Q: What does r2SCAN+rVV10 give for an I4/mcm Mo5Si3 (110)/P63/mmc Ho (0001) junction?
A: The work of interfacial separation is 3.51 J/m^2, the shortest nearest-neighbor distance across the interface is 2.80 angstrom and the contact potential difference Φ(film) − Φ(substrate) is 1.18 eV.

Q: What does r2SCAN+rVV10 give for P-3m1 CaCd2P2(0001) on P63mc CdSe(10-10)?
A: The work of interfacial separation is 0.846 J/m^2, the shortest nearest-neighbor distance across the interface is 2.66 angstrom and the interfacial dipole energy is -1.33 eV.

Q: What does r2SCAN+rVV10 give for P-31c Ti3O(0001) on Fm-3m LaN(100) (remark: this method failed a lab check: work of separation)?
A: The work of interfacial separation is 2.46 J/m^2.

Q: What does r2SCAN+rVV10 give for Pnma IrGe(001) on P-4m2 AlGaAs2(001) [zincblende (100)] (remark: this method failed a lab check: work of separation)?
A: The work of interfacial separation is 1.69 J/m^2.

Task: estimate the r2SCAN+rVV10 result for a P63/mmc MoS2 (0001)/Fmmm Rb2P3 (111) junction.
Answer: work of interfacial separation 0.362 J/m^2, shortest nearest-neighbor distance across the interface 3.26 angstrom and interfacial dipole energy 1.91 eV

Task: estimate the r2SCAN+rVV10 result for a Fm-3m ScSb (100)/Pbcn AlTaO4 (010) junction (remark: this method failed a lab check: work of separation).
Answer: work of interfacial separation 0.616 J/m^2

Task: estimate the r2SCAN+rVV10 result for a P6/mmm VB2 (10-11)/P6/mmm ZrB2 (0001) junction.
Answer: work of interfacial separation 4.90 J/m^2, shortest nearest-neighbor distance across the interface 2.37 angstrom and contact potential difference Φ(film) − Φ(substrate) 0.0745 eV

Q: What does r2SCAN+rVV10 give for a P-4m2 AlInP2 (100) [zincblende (110)]/I4/mmm Ba4As2O (001) junction?
A: The work of interfacial separation is 0.856 J/m^2, the shortest nearest-neighbor distance across the interface is 2.56 angstrom and the interfacial dipole energy is 1.95 eV.

Q: What does r2SCAN+rVV10 give for a F-43m YNiBi (110)/C2/c Y2SiO5 (20-1) junction, coincidence cell 2?
A: The work of interfacial separation is 1.11 J/m^2, the shortest nearest-neighbor distance across the interface is 2.05 angstrom and the interfacial dipole energy is 1.23 eV.

Q: What does r2SCAN+rVV10 give for a Cmmm Nb5B6 (010)/Fm-3m Cu (100) junction?
A: The work of interfacial separation is 3.66 J/m^2, the shortest nearest-neighbor distance across the interface is 2.42 angstrom and the contact potential difference Φ(film) − Φ(substrate) is -0.533 eV.

Q: What does r2SCAN+rVV10 give for a Pm-3m HoRh (110)/Pmn21 AgCd2GaS4 (100) junction, coincidence cell 2 (remark: this method failed a lab check: work of separation)?
A: The work of interfacial separation is 1.97 J/m^2.

Q: What does r2SCAN+rVV10 give for a F-43m GaAs (110)/Cmcm Sr2Ta2O7 (010) junction, coincidence cell 2?
A: The work of interfacial separation is 0.293 J/m^2, the shortest nearest-neighbor distance across the interface is 3.13 angstrom and the interfacial dipole energy is -0.272 eV.

Q: What does r2SCAN+rVV10 give for Fm-3m Al(100) on Fm-3m YPo(100)?
A: The work of interfacial separation is 1.08 J/m^2, the shortest nearest-neighbor distance across the interface is 2.96 angstrom and the contact potential difference Φ(film) − Φ(substrate) is 1.04 eV.

Q: What does r2SCAN+rVV10 give for a Pnma SrZrO3 (010)/Fd-3m Ge (110) junction, coincidence cell 4?
A: The work of interfacial separation is 0.910 J/m^2, the shortest nearest-neighbor distance across the interface is 1.89 angstrom and the interfacial dipole energy is -1.73 eV.

Task: estimate the r2SCAN+rVV10 result for a Fddd TiSi2 (010)/R-3 BiI3 (0001) junction (remark: this method failed a lab check: work of separation).
Answer: work of interfacial separation 0.490 J/m^2

Q: What does r2SCAN+rVV10 give for P21/m ZrS3(001) on F-43m InP(110)?
A: The work of interfacial separation is 0.243 J/m^2, the shortest nearest-neighbor distance across the interface is 3.27 angstrom and the interfacial dipole energy is -0.135 eV.